Simulation summary

crystal; system; theory; remark; isotropic ⁷⁷Se hyperfine coupling constant [MHz]; anisotropic ⁷⁷Se hyperfine coupling constant b (A∥ = a + 2b) [MHz]
Si; O_i–Se_Si, charge +1, spin 1/2, about Cs symmetry, nucleus: Se with 4 Si at 2.43 to 2.59 Å, part of the defect, 2.59 Å from the atom with the most spin; DD-PBE0 on HSE06 geometries; "probably depends on the cell's size; the isotropic part lacks core polarization"; 1392; -7.00